Simulation summary

formula; symmetry; system; functional; result; lab value
KYSn2O6; I-42m; -; GGA-PBEsol; "cell length a 5.556 Å; c-axis length 8.222 Å; crystallographic density D_x 6.038 g cm⁻³; average nearest-neighbor distance ⟨d_NN⟩ 2.145 Å"; -
Ti2WMoTe8; P-6m2; +0.8% uniaxial strain parallel to [1-100]; rev-vdW-DF2; "cell length a 3.657 Å; c-axis length 27.54 Å; crystallographic density D_x 7.306 g cm⁻³; average nearest-neighbor distance ⟨d_NN⟩ 2.763 Å; shortest Ti–X distance (X in the first shell) 2.769 Å; first-shell Ti bond distance (max.) 2.770 Å"; -
stannite copper cadmium tin selenide; -; (001) plane strained biaxially by +2%; GGA-PBE; "cell length a 6.027 Å; c-axis length 11.29 Å; crystallographic density D_x 5.457 g cm⁻³; average nearest-neighbor distance ⟨d_NN⟩ 2.508 Å; shortest Cu–X distance (X in the first shell) 2.455 Å; first-shell Cu bond distance (max.) 2.455 Å"; "unstrained Cu2CdSnSe4 (stannite, I-42m): density 5.77 g/cm³ (298 K); unstrained Cu2CdSnSe4 (tetragonal, I-42m): a = 5.826 Å"
Ru2PtAg; P3m1; pressure: 8 GPa; r²SCAN; "cell length a 2.722 Å; c-axis length 26.92 Å; crystallographic density D_x 14.57 g cm⁻³; average nearest-neighbor distance ⟨d_NN⟩ 2.648 Å; shortest Ag–X distance (X in the first shell) 2.722 Å; first-shell Ag bond distance (max.) 2.868 Å"; -